Task: estimate the r2SCAN+rVV10 result for a free-standing (101) film of 5 cation layers cut from tetragonal (P42/nmc) Hf0.5Zr0.5O2 (indexed on a 3.6 × 3.6 × 5.2 Å cell, Hf and Zr in alternate planes, with 4 H2O taken up on each face per 45 Å² cell) (remark: not checked against measurements; it may have no barrier to the lower form; sensitive to the arrangement of H; only metastable; the k-mesh can miss a band edge).
Answer: ionization energy (IE) on the side with the higher vacuum energy 5.87 eV, ionization potential (IP) at the face with the lower vacuum level 5.84 eV, depth of the conduction band minimum below the higher of the two surface vacuum levels 1.07 eV, electron affinity χ at the face with the lower vacuum level 1.05 eV and calculated bandgap (counting any surface states) 4.80 eV

Q: What does one-shot HSE06 on r2SCAN+rVV10 orbitals and geometries give for a free-standing (101) film of 6 cation layers cut from tetragonal (P42/nmc) ZrO2 (indexed on a 3.6 × 3.6 × 5.2 Å cell, 1×2 cell, bare) (remark: this method missed its lab check; the k-mesh can miss a band edge)?
A: The ionization energy from the bulk VBM averaged over both surfaces is 8.25 eV.